DFT results

We ran RPBE//rev-vdW-DF2 on SiI3 transfer from adsorbed cyclo[CH(SiI3)CHCHCHCH] to the Si-terminated C49-TiSi2(021) surface (axes a < c < b) to leave adsorbed Cp (remark: not checked against measurements; the surface itself rearranges; an adsorbate has partly split) and found that its reaction energy with each species adsorbed separately is -0.14 eV.